Calculated properties

[r²SCAN] Zr₃AlC₂ MAX phase (P6₃/mmc, No. 194), (101̄2) facet, outermost layer a half-occupied layer of Al₂C₂, subsurface Zr: E_vac − E_F = 3.95 eV